Simulation summary

We ran rSCAN on Pt12Rh2Ir in I4/m (remark: doubtful: it includes the strain energy of another functional's geometry) and found that its RhPt4–IrPt4 mixing energy (I4/m endmembers as reference) is -1.163 meV atom⁻¹.